First-principles data

r²SCAN predicts that DyNiSi [Pnma] has a states at Fermi level of 0.575 per eV per atom.